{"formula": "Rh₄P₄SeS₃", "sg": "R3, no. 146", "xc": "r²SCAN", "enthalpy of formation [eV per atom]": -0.82}
{"formula": "CuLa₃(100) surface", "sg": "Pnma, no. 62", "case": "film 3.5 angstroms in thickness", "xc": "r²SCAN", "surface formation energy [J m-2]": 0.99}
{"formula": "Li2ZrF6", "sg": "P-31m", "case": "(11-20) surface, 10.0 Å film", "xc": "GGA-PBEsol", "valence band maximum below the vacuum level [eV]": 8.16}
{"formula": "ordered CdS₀.₂Se₀.₈", "sg": "I-4, no. 82", "xc": "PET-OMAD-S (machine-learned potential)", "average volume per atom [Å³/atom]": 27.4}
{"formula": "WSe₃", "sg": "Cmcm, no. 63", "xc": "DFT-LDA", "computed electronic band gap [eV]": 0.00}
{"formula": "Pt₃Pd₅W", "sg": "Imm2, no. 44", "xc": "EAM (force field)", "isotropic aggregate V_S [km s⁻¹]": 1.766, "Debye temperature Θ_D from the average sound velocity [K]": 240.8}
{"formula": "Al₆TiSc", "sg": "P4/mmm, no. 123", "case": "Si at the Al position (next to 8 Al, 2 Sc and 2 Ti), 1-in-24 replacement", "xc": "GGA-PBEsol", "DOS within ~0.4 eV of E_F [states/eV per atom]": 0.451}
{"formula": "Hg₂La(11-20) surface", "sg": "P6/mmm, no. 191", "case": "film 12.5 angstroms in thickness", "xc": "r²SCAN", "surface formation energy [J m-2]": 0.92}
{"formula": "Al₅Mo", "sg": "P6₃22, no. 182", "case": "Sb at the Mo position, 1-in-8 replacement", "xc": "HSE", "DOS within ~0.4 eV of E_F [states/eV per atom]": 0.263}
{"formula": "PdMnTe₄(010) surface", "sg": "C2/m, no. 12", "case": "film 8.0 angstroms in thickness", "xc": "r²SCAN", "surface formation energy [J m-2]": 0.51}
{"formula": "KNa2P", "sg": "Pmmn", "xc": "r²SCAN", "conduction-band effective mass [mₑ]": 0.15}
{"formula": "RuY₆Sb₂(10-10) surface", "sg": "P-62m, no. 189", "case": "film 14.1 angstroms in thickness", "xc": "r²SCAN", "work function φ [eV]": 3.00}